Simulation summary

crystal & space group & system & functional & remark & result \\
\hline
RuIr2Cu2Al4 & C2 & gold incorporated on the ruthenium sublattice, 1-in-4 replacement & PBEsol & - & ΔE_sub 0.06 eV \\
Pt3Si & C2/m & (110) surface, 13.6 Å film & HISS & doubtful: it includes the strain energy of another functional's geometry & surface energy γ 1.66 J/m² \\
GaBi3 & Pm-3m & - & r2SCAN & - & average volume per atom 29.2 Å^3/atom \\
Rh5PtAl6 & Cmmm & neutral Rh vacancy (site 3 of 3), 36-atom cell, from the pure elements & PBEsol & - & defect formation energy 2.01 eV \\
Pb5S4Te & Immm & (0 1 0)-oriented surface, 12.1 Å thick film & HSE06 & - & conduction band minimum below the vacuum level 3.04 eV \\
HfZrSe4I4 & P1 & - & HSE06+D3 & doubtful: two programs disagree under rev-vdW-DF2 & length of lattice vector c 7.973 angstrom \\
Zr2TiPt2Ni & P21/m & - & MACE-MPA-0 (machine-learned potential) & - & average volume per atom 17.6 Å^3/atom \\
Zr2WSi2 & P4/mbm & neutral silicon vacancy, 30-atom host supercell & r2SCAN & - & DOS near E_F (about ±0.4 eV) 0.420 states/eV per atom \\
Mg2AgPd3Al4 & P1 & - & SOGGA & - & DOS near E_F (about ±0.4 eV) 0.322 states/eV per atom; alloy formation enthalpy from the C2/m parent compounds MgAg2Al2 and MgPd2Al2 -8.202 meV per atom \\
Fr2KYBr6 & Fm-3m & (1 1 0)-oriented surface, 16.5 Å thick film & r2SCAN & - & IP 6.49 eV \\
thortveitite-type In2Si2O7 & - & gold incorporated on the indium sublattice, 1-in-6 replacement & HSE06 & - & calculated widest band gap in the vicinity of the Fermi level 2.744 eV; calculated HOMO-LUMO energy gap ΔE_HL 2.744 eV \\
AgAl & P63/m & (0001)-oriented surface, 9.4 Å thick film & r2SCAN & - & surface energy γ 0.79 J/m² \\
Pd3Au8 & C2/m & neutral gold self-interstitial, 33-atom host supercell & vdW-DF2 & - & DOS near E_F (about ±0.4 eV) 0.327 states/eV per atom \\
Na4AgI5 & R-3m & (11-20)-oriented surface, 4.5 Å thick film & HSE06 & - & conduction band minimum below the vacuum level 2.28 eV \\
Ba4CaZn & P4/mmm & - & r2SCAN+rVV10 & doubtful: it includes the strain energy of another functional's geometry & enthalpy of formation -0.04 eV atom⁻¹ \\
RbKNaSb & F-43m & (110) surface, 8.6 Å film & r2SCAN & - & conduction band minimum below the vacuum level 1.64 eV \\
8H-SiC & - & manganese incorporated on the silicon sublattice (site 2 of 4), x_Mn = 3.12% & MN15-L & - & net spin magnetic moment per cell 3 μ_B; largest atomic spin magnetic moment 3.549 μ_B \\
Mg4PdAl & I422 & - & r2SCAN+rVV10 & - & DOS near E_F (about ±0.2 eV) 0.302 states/eV per atom \\
CoC4N2H8O4 & C2/m & two-dimensional crystal, thickness of 2 layers & r2SCAN+rVV10 & - & IP 4.99 eV \\
InGa4Te7 & Pmn21 & - & SCAN & doubtful: a missing or small moment may come from starting with too little spin, or none & calculated HOMO-LUMO energy gap ΔE_HL 0.000 eV \\
BeCd3S2Te2 & R3m & - & HSE12 & - & electron effective mass 0.17 mₑ \\
MnFePtNi5 & Pmmm & vanadium incorporated on the manganese sublattice, 1-in-4 replacement & PBEsol & - & DOS near E_F (about ±0.4 eV) 0.886 states/eV per atom; degree of spin polarisation around E_F -20.94 %; net spin magnetic moment per cell 33.31 μ_B; largest atomic spin magnetic moment 3.383 μ_B \\
ScZn3InO6 & R3m & neutral zinc vacancy (site 3 of 3), 33-atom host supercell & HSE06 & - & calculated widest band gap in the vicinity of the Fermi level 2.251 eV; calculated HOMO-LUMO energy gap ΔE_HL 0.058 eV; net spin magnetic moment per cell 2 μ_B; largest atomic spin magnetic moment 0.316 μ_B \\
La4Ni3Sb8 & P-4m2 & - & r2SCAN & - & unit cell dimension a 4.420 angstrom; length of lattice vector c 20.04 angstrom \\
HfNbS2Te2 & P2/m & sheet, 2 layers & PBEsol & - & work function Φ 4.80 eV \\
ScPt2Zn & I4/mmm & - & vdW-DF3-opt1 & - & DOS near E_F (about ±0.4 eV) 0.325 states/eV per atom \\
CaYZn10 & Pmmm & neutral Ca interstitial, 24-atom cell & vdW-DF3-opt1 & - & DOS near E_F (about ±0.4 eV) 0.289 states/eV per atom \\
BaZn3P3 & Pm-3n & cadmium incorporated on the zinc sublattice, 1-in-12 replacement & BEEF-vdW & doubtful: it includes the strain energy of another functional's geometry & ΔE_sub 0.61 eV \\
Sr5Al5Sn & P-6m2 & neutral aluminum vacancy (6-fold site), 44-atom host supercell & LDA & - & DOS near E_F (about ±0.4 eV) 0.409 states/eV per atom \\
CdZn2STe2 & Imm2 & chlorine incorporated on the sulfur sublattice, 1-in-5 replacement & r2SCAN & doubtful: the cells may differ in a second way, such as a distortion that only some of them made, so their differences needn't come from the stated change & avg. dopant–NN distance (4 neighbors) 2.871 angstrom \\
HfCrRuAl & F-43m & - & r2SCAN & - & average volume per atom 15.5 Å^3/atom \\
ScRhPtIn & I-4m2 & (1 0 0)-oriented surface, 12.8 Å thick film & HSE06 & doubtful: it includes the strain energy of another functional's geometry & surface energy γ 1.60 J/m² \\